Simulation summary

diamond cubic silicon, nearest-neighbor H_i–Ag_Si pair, charge +1, spin 1/2, about C1 symmetry, nucleus: Ag with 1 H at 1.77 Å and 4 Si at 2.40 to 2.77 Å, part of the defect, 2.52 Å from the atom with the most spin
functional: DD-PBE0 on HSE06 geometries
remark: transition-metal guests' couplings missed their lab check
isotropic ¹⁰⁷Ag hyperfine coupling a: 10.2 MHz
axial ¹⁰⁷Ag hyperfine coupling b (A∥ = a + 2b): -15.1 MHz